LDA on r²SCAN geometries run on Rh [Fm-3m], extrinsic stacking fault on (111) (remark: not checked against measurements) finished: fault energy per unit area = 226 mJ/m²
ωB97M-V/SMD//B3LYP-D4 run on reaction in which H2O2 in water oxidizes the germanium–silicon bond of the SiGe model cluster GeH(OH)2-SiH3, microsolvated by 3 additional H2O, c(etchant) = 1 mol/L, oxidation in multiple steps (remark: this method missed its lab check) finished: Gibbs energy of the fourth intermediate relative to the separated reactants (with the bond broken and nothing in its place, 25 °C) = 15.0 kJ/mol, Gibbs energy of the fifth transition state relative to the separated reactants (Ge-O forms, O-O breaks and 3 H transfers, 25 °C) = 77.3 kJ/mol, relative free energy of the product complex (PC) at 25 °C, with the sum of the isolated reactants set to zero = -437.7 kJ/mol
r²SCAN-D4//ωB97X-D3(BJ) run on gas-phase dissociation c-C4H2F4 → C4HF4 (SMILES FC1(F)[C]=CC1(F)F) + H, parent molecule: 3,3,4,4-tetrafluorocyclobutene (remark: not checked against measurements) finished: bond cleavage energy at 0 K = 4.75 eV
RPBE + defect scattering theory run on wolfram (W) [Im-3m, no. 229], point defect Ru(W) finished: Δρ_0/c in the dilute limit = 5.30 μΩ cm per at.%